{"compound": "IrAu4Zn5", "space_group": "P4/mmm, #123", "method": "DFT (r2SCAN)", "principal component of the electric field gradient at the iridium site [×10²¹ V/m²]": 10.9, "EFG asymmetry (Ir)": 0.00, "magnitude of the Ir quadrupole coupling constant [MHz]": 216, "highest nuclear quadrupole resonance frequency of iridium [MHz]": 108}
{"compound": "film of hexagonal AgCoO2(0001) on hexagonal BaAl2O4(0001)", "method": "r²SCAN+rVV10 with HSE06 band edges", "remark": "this method missed its lab check", "E_c(AgCoO2) - E_c(BaAl2O4) [eV]": -0.18}
{"compound": "CaPtGeSi", "space_group": "Cmcm", "method": "DFT (r2SCAN)", "principal component of the electric field gradient at the platinum site [×10²¹ V/m²]": -3.94, "EFG asymmetry (Pt)": 0.18}
{"compound": "CuTaS3", "space_group": "Pnma", "system": "holes", "method": "r²SCAN + SOC", "remark": "The undoped crystal's own electrons and holes change the coefficient by 10 μV/K or more up to 10¹⁹ per cm³ at 600 K and up to 10²⁰ at 900 K, and the second set's often at heavier doping and lower temperature too. Those values, of which some even have their sign reversed, hang on the gap, and on giving electrons and holes the same relaxation time. r2SCAN usually makes a gap too narrow", "S (900 K, doping 1e+18 cm⁻³) [uV/K]": -11}
{"compound": "Nb2Cr3Ir", "space_group": "P6_3/mmc, #194", "method": "r²SCAN + SOC", "orbital moment μ_L of Cr for spins parallel to the c axis [Bohr magnetons]": -0.013, "Cr orbital moment for magnetization along [120] [Bohr magnetons]": 0.001}
{"compound": "baddeleyite (zirconia)", "system": "(Ca_{Zr}–N_{O}) defect complex", "method": "hybrid DFT (HSE06)", "remark": "the host may rearrange around Ca_Zr–N_O(0)", "M_tot (q = 0) [Bohr magnetons]": 1}
{"compound": "Sc2Au2Sn", "space_group": "P4/mbm, #127", "system": "197Au Mössbauer effect", "method": "DFT (r2SCAN)", "ΔE_Q(Au) [mm/s]": -1.39, "principal component of the electric field gradient at the gold site [×10²¹ V/m²]": -13.1, "EFG asymmetry (Au)": 0.02}
{"compound": "SrCa2Cu", "space_group": "P4/mmm, #123", "method": "DFT (r2SCAN)", "plasma energy ħω_p [eV]": 2.87, "root-mean-square Fermi velocity [×10⁵ m/s]": 4.88, "ρλ [×10⁻¹⁶ Ω m²]": 32.3, "lowest plasma frequency ω_p [eV]": 1.93, "ħω_p (max) [eV]": 3.23, "ρ_0λ along the best axis [×10⁻¹⁶ Ω m²]": 26.5}